First-principles data

At the DFT (r2SCAN) level, Pd6SnY (space group P4/mmm) shows a rigidity modulus of 59.8 GPa, a Young modulus of 158 GPa, a Poisson ratio of 0.32, a volumetric mass density of 10.6 g/cm^3, an incompressibility K of 151 GPa and a universal elastic anisotropy index of 0.35. At the r²SCAN+U level, Ba5Mo2O10 (space group Cc) shows a Ba 5p PDOS per atom integrated over occupied states of 5.8, a band center ε_5p − E_VBM of occupied Ba states of -12.25 eV, a Mo 4d PDOS per atom integrated over occupied states of 3.5, a band center ε_4d − E_VBM of occupied Mo states of -4.91 eV, an O 2p PDOS per atom integrated over occupied states of 5.0 and a band center ε_2p − E_VBM of occupied O states of -3.31 eV.